SrCaSn [Pnma], N on Sn's site, in the growth that favours it most | r2SCAN with HSE06 band edges | formation energy with the Fermi level at midgap: 2.19 eV
monoclinic Ni3Mo2O11Te [C2/m, No. 12], (11-1) surface plane, O termination above O and O | r2SCAN+U | mean in-plane tensile surface stress: 0.9 N/m
rhombohedral Sc3LiCl8 [R-3m, No. 166] | r2SCAN+rVV10 | volume per atom: 23 A^3/atom
tetragonal CoBa2Si2O7, (001) surface plane, 2 Ba termination above 2 O | r2SCAN+U | outward displacement of the outermost Ba atoms relative to the slab centre: -0.38 Å
stannite SnBeCu2S4, Sn-on-Cu antisite, at the chemical potential limit most favorable to the defect | r2SCAN with HSE06 band edges (remark: further charges may be stable) | formation energy with the Fermi level at midgap: 2.37 eV
berlinite-type GaPO4, Mg atom occupying a Ga lattice site | r2SCAN with HSE06 band edges (remark: further charges may be stable) | unpaired electron count at charge 0: 1 | unpaired electron count at charge -1: 0.00
tetragonal GaO [P4_12_12, No. 92], O-site vacancy, at the chemical potential limit most favorable to the defect | r2SCAN with HSE06 band edges | energy of formation for net charge -4 with the electron chemical potential at the VBM: 19.30 eV
trigonal Mg2SrAs2 [P-3m1, No. 164], (10-11) surface plane, Mg termination above As | r2SCAN+rVV10 | surface energy per unit area: 0.7 J m-2
Y2SiSe [I41/amd], (100) surface, ending in Y2SiSe over Y2SiSe | r²SCAN | mean in-plane tensile surface stress: 1.3 N/m
Sc2FeZnC [P4/mmm], (001) surface, ending in half a plane of FeZn over Sc2C | r²SCAN | WF: 3.9 eV
orthorhombic ZnTbCsSe3 [Cmcm, No. 63], N atom occupying a Se lattice site, 4c (0, 0.95, 0.25) | r2SCAN+rVV10 with HSE06 band edges (remark: further charges may be stable; 4f levels left out) | acceptor ionization energy (-/0): 0.45 eV | (-/0) CTL below the CBM: 2.53 eV
monoclinic TiGa4O8 [C2/m, No. 12] | r2SCAN with HSE06 band edges (remark: only lower bounds) | p-type doping limit above the VBM: 2.19 eV | n-type doping limit below the CBM: 0.28 eV
monoclinic Ta2MnZn2O8 [C2/c, No. 15], (100) surface plane, Zn termination above O, from the bulk band edges | HSE | EA: 1.3 eV
layered RhLiO2, (0001) surface plane, a half-occupied layer of Li termination above O, from the bulk band edges | r²SCAN | EA: 0.9 eV
Ba3GaS4Br [Pnma], (011) surface, ending in Br over Ba, from the bulk band edges | r2SCAN+rVV10 | EA: 1.1 eV
tetragonal LaB2C2 [P4/mbm, No. 127], (101) surface plane, BC termination above BC | r²SCAN | WF: 3.7 eV